- hydroxylated α-cristobalite SiO2(101) (single silanols, 4.9 OH/nm²), band of the antisymmetric C-H stretch of CH2 bonded to C and O (the higher in wavenumber of 2 such; one mode per cell) at the reacting site after the step O-HfCl3* + glycol → O-HfCl2(OCH2CH2OH)* + HCl (earlier: HfCl4 binds at O-H and loses Cl as HCl), computational cell 1.6 nm² in area: rev-vdW-DF2 (remark: the product may have lower forms) average length of the bonds undergoing the stretching vibration 1.102 angstrom
- pristine Mo(110) slab, band of the Ti-Cl stretch of Cl bonded to Mo and Ti (one mode per cell) at the reacting site after the step TiCl2* → TiCl* + Cl* (earlier: TiCl4 dissociates at its bond to Cl, then the fragment gives Cl to the face), computational cell 1.1 nm² in area: r2SCAN+rVV10 (remark: the product may have lower forms) average length of the bonds undergoing the stretching vibration 2.328 angstrom, Cartesian force constant of the bonded pair projected onto the bond axis 7.3 eV/Å²
- pristine Ru(0001) slab, band of the Ru-C stretch of C bonded to Ni, O and Ru (mixed with the motion of the slab's own bonds; skeletal bend at Ni bonded to three C and three Ru; 2 modes per cell) at the reacting site after the step Ni(CO)4 → Ni(CO)3* + CO*, computational cell 1.0 nm² in area: rev-vdW-DF2 (remark: the product may have lower forms) average length of the bonds undergoing the stretching vibration 1.947 angstrom
- AlN(10-10) surface with each top-layer Al capped by one NH2 and each top-layer N by one H, band of the Al-N stretch of NH bonded to Al and Mo (mixed with the Mo-N stretch of NH bonded to Al and Mo; one mode per cell) at the reacting site after the step N-H* + MoO2Cl2 → N-MoO2Cl* + HCl, computational cell 0.9 nm² in area: r2SCAN+rVV10 (remark: the product may have lower forms) average length of the bonds undergoing the stretching vibration 1.842 angstrom, Cartesian force constant of the bonded pair projected onto the bond axis 12.5 eV/Å², contribution of the assigned motion to the band 37 %
- pristine Rh(111) slab, band of the antisymmetric In-C stretch of CH3 bonded to In (one mode per cell) at the reacting site after the step InMe3 → InMe2* + Me*, computational cell 1.0 nm² in area: PBEsol (remark: the product may have lower forms) average length of the bonds undergoing the stretching vibration 2.173 angstrom
- Si(001)-2×1 with all other surface sites capped by H, band of the O-H stretch of OH bonded to Si (one mode per cell) at the reacting site after the step H2O(g) → OH* + H* (at the two atoms of one dimer (bare Si and bare Ge)), computational cell 2.4 nm² in area: rev-vdW-DF2 (remark: the product may have lower forms) average length of the bonds undergoing the stretching vibration 0.972 angstrom
- bare rutile SnO2(110), band of the Sn-O stretch of O bonded to Hf and two Sn (mixed with the skeletal bend at Hf bonded to three Cl and three O; skeletal bend at Sn bonded to six O; one mode per cell) at the reacting site after the step HfCl4 → HfCl3* + Cl*, 1.3 nm² cell: rev-vdW-DF2 (remark: the product may have lower forms) average length of the bonds undergoing the stretching vibration 2.142 angstrom
- amorphous InGaZnO4 with 6.9 OH per nm², band of the symmetric N-C stretch of CH2 bonded to C and N (mixed with the C-C stretch of CH3 bonded to C; rock of CH3 bonded to C; the higher in wavenumber of 2 such; one mode per cell) at the reacting site before the step O-SiH2(NEt2)* + H2O → O-SiH2(OH)* + HNEt2 (earlier: SiH2(NEt2)2 binds at O-H and loses NEt2 as HNEt2), 1.2 nm² cell: PBEsol (remark: one small patch, and a learned potential made the glass) average length of the bonds undergoing the stretching vibration 1.470 angstrom
- β-Si3N4(0001) with surface densities of 6.0 nm⁻² for OH and 6.0 nm⁻² for NH, band of the antisymmetric Si-C stretch of CH3 bonded to Si (mixed with the rock of CH3 bonded to Si; one mode per cell) at the reacting site after the step O-H* + SiMe3(NMe2) → O-SiMe3* + HNMe2, computational cell 1.5 nm² in area: r2SCAN+rVV10 (remark: the product may have lower forms) average length of the bonds undergoing the stretching vibration 1.859 angstrom, Cartesian force constant of the bonded pair projected onto the bond axis 15.3 eV/Å², contribution of the assigned motion to the band 46 %
- pristine Al(111) slab, band of the Al-Cl stretch of Cl bonded to Al (one mode per cell) at the reacting site after the step MoCl4* → MoCl3* + Cl* (earlier: MoCl5 dissociates at its bond to Cl), computational cell 1.1 nm² in area: PBEsol (remark: the product may have lower forms) average length of the bonds undergoing the stretching vibration 2.117 angstrom
- hydroxylated hexagonal La2O3(0001), with 10.0 OH per nm², band of the O-H stretch of OH bonded to three La (the lower in wavenumber of 2 such; one mode per cell) at the reacting site before the step O-H* + O-HfCl3* → (O)2HfCl2* + HCl (earlier: HfCl4 binds at O-H and loses Cl as HCl), 1.2 nm² cell: rev-vdW-DF2 (remark: one of several forms of this termination) average length of the bonds undergoing the stretching vibration 0.975 angstrom
- (-111) facet of monoclinic HfO2 hydroxylated to 2.3 terminal and 2.3 bridging OH sites per nm², band of the antisymmetric Al-C stretch of CH2 bonded to Al and C (mixed with the bend of OH bonded to Al and Hf; one mode per cell) at the reacting site after the step O-H* + AlEt3 → O-AlEt2* + C2H6, computational cell 1.3 nm² in area: r2SCAN+rVV10 (remark: the product may have lower forms) average length of the bonds undergoing the stretching vibration 1.985 angstrom, Cartesian force constant of the bonded pair projected onto the bond axis 10.6 eV/Å², contribution of the assigned motion to the band 44 %